Calculated properties

We ran r²SCAN on a complex of Si replacing Ge and Si replacing Ge in quartz-type GeO₂ (charge 0, C1 symmetry, local vibrational mode: the 16th highest of 16, in a phonon gap) (remark: its lab check passed, but had no case like this) and found that its Δω_harm (²⁸Si → ³⁰Si, both defect Si atoms) is -1.4 cm⁻¹. When the O interstitial near the SiO₂/4H-SiC(112̄0) interface (0.0 Å into the amorphous SiO2 from interface 1, bonded to 3 Si at charge +2, bonded to 2 Si at charge -2) is calculated with HSE (remark: one site in one model), the net spin magnetic moment in charge state 0 is 0.00 μ_B, the d_min of the O atom (bond to C, q = 0) is 1.426 Å and the intrinsic atomic orbital charge, O atom, q = 0 is -0.67 e. When a C atom (bonded to 3 H and N; one of 4 alike) of intact adsorbed W(NtBu)2(NMe2)2 on bare (0001) face of beta-Si₃N₄ (coverage 0.67 per nm²) is calculated with r2SCAN ΔSCF on r2SCAN+rVV10 geometries (remark: not checked against measurements; the surface is metastable, as it has a lower form; partly dissociated, with a bond stretched by over 18%), the C 1s chemical shift referenced to C bonded to 3 H and N in gaseous bis(tert-butylimido)bis(dimethylamido)tungsten is 0.17 eV, the initial-state part of the C 1s shift (relative to C bonded to 3 H and N in gaseous W(NtBu)2(NMe2)2) is 1.32 eV and the final-state (screening) part of the C 1s shift (relative to C bonded to 3 H and N in gaseous W(NtBu)2(NMe2)2) is -1.15 eV. We ran r2SCAN+rVV10 on Pca2_1 Hf₀.₅Zr₀.₅O₂:(Al,Sc) with 3.12% Al and 3.12% Sc on the cation sublattice and 1.56% charge-compensating V_O on the O sublattice (stress-free, one quasi-random Hf15Zr15AlScO63 cell, uniform polarization reversal with the polar and spacer layers swapping roles) (remark: not checked against measurements) and found that its E_reversed − E_initial (dopants fixed in place) is 20.6 meV per formula unit and its switched charge density along c divided by two (P_s) is 47.0 μC cm⁻². We ran RPBE//rev-vdW-DF2 on dissociation of adsorbed MoOBr₄ into MoBr₄* and O* on Si-terminated Mo₅Si₃(110) (remark: this method puts whole depositions too far uphill) and found that its Δ_rE for separately adsorbed species is -0.45 eV. We ran rev-vdW-DF2 on the reaction CH3C(CH2)CH2* → tmm* + H* on Al/Ru-terminated RuAl(110) (tmm: trimethylenemethane) (remark: a stray imaginary mode, so a lower structure may lie near) and found that its stretched C-H bond length in the TS geometry (bond breaking) is 1.46 Å, its rigid-slab imaginary frequency at the first-order saddle point, given as a positive number is 777 cm⁻¹, its net Bader charge of the adsorbate at the transition state is -0.51 e and its zero-point vibrational energy correction to the forward reaction barrier is -0.12 eV. When an O atom (bonded to 1 Ga and 3 Zn; to 1 Ga and 2 Zn without the defect; 2.84 Å from the defect) at interstitial H (charge -1; as H on metal; nearest metals Zn at 1.6 Å, Ga at 2.1 Å, Ga at 2.4 Å, Zn at 3.0 Å and Zn at 3.1 Å) in Ga-Zn-O in the amorphous phase (Ga:Zn at. ratio 1:1) is calculated with HSE06 on r2SCAN geometries (remark: such values missed their lab check; a learned potential made the glass; usually not the lowest form at this charge), the ¹⁷O quadrupolar coupling constant C_Q is -2.79 MHz. When one substitutional Nb at a first-layer Ti site on Si/Ti-terminated TiSi₂(131) (C54 structure) (axes a < b < c) is calculated with r2SCAN+rVV10 on rescaled rev-vdW-DF2 geometries (remark: the same calculation in rev-vdW-DF2 missed its lab check on pure metals), the substitutional formation energy E_form (Nb supplied by solid niobium, Ti removed to solid titanium) is 0.41 eV and the ΔE_seg (this site minus the equivalent site at 4.6 Å depth) is 0.45 eV. We ran r2SCAN+rVV10 on an F atom (in F4Ta; bonded to Ta, and to Hf of the surface; F-Ta 2.00 Å, F-surface Hf 2.20 Å) of reacted TaF5 (split into F4Ta (on Hf and O) and F (on Hf)) on pristine monoclinic HfO₂(1̄11) (coverage 0.76 per nm²) (remark: other products may be lower) and found that its z coordinate relative to the highest non-hydrogen atom of the slab without adsorbate is 1.1 Å. We ran G0W0@ωB97X-D3(BJ)//ωB97X-D3(BJ) on gaseous Hf(CF3)Cl3 (name: trichloro(trifluoromethyl)hafnium) (remark: not checked against measurements) and found that its E_B of occupied level 7 (numbered from the HOMO, degenerate levels grouped) is 15.1 eV, its E_B of occupied level 8 (numbered from the HOMO, degenerate levels grouped) is 15.7 eV, its E_B of occupied level 9 (numbered from the HOMO, degenerate levels grouped) is 16.7 eV, its E_B of occupied level 10 (numbered from the HOMO, degenerate levels grouped) is 19.0 eV, its E_B of occupied level 11 (numbered from the HOMO, degenerate levels grouped) is 19.8 eV and its E_B of occupied level 12 (numbered from the HOMO, degenerate levels grouped) is 23.1 eV. When P on Si's site in Si2N2O (Cmc21) (net spin 0 μB at charge -1 and 1 μB at charge -2) is calculated with DD-r2SCAN (remark: it has rearranged away from the named sites; one charge is never the lowest (negative U); one vibration describes it poorly; from an extrapolated curve; such values missed their lab check), the Huang–Rhys factor on the q = -2 potential energy surface, starting from the q = -1 structure is 81. We ran r2SCAN+rVV10 + harmonic transition-state theory on rescaled rev-vdW-DF2 geometries and vibrations on inward diffusion of N at the stepped Mo(321) surface (the most weakly bound atom of an adsorbed layer of 5.4 N atoms/nm² (3 per cell), with the others left on the surface, from its most stable site up to 2.15 Å deep to that 2.15 to 4.3 Å deep) (remark: not checked against measurements) and found that its rate constant at 200 °C expressed as log₁₀(k/s⁻¹) is -5.5, its rate constant at 300 °C expressed as log₁₀(k/s⁻¹) is -2.2 and its rate constant at 400 °C expressed as log₁₀(k/s⁻¹) is 0.0.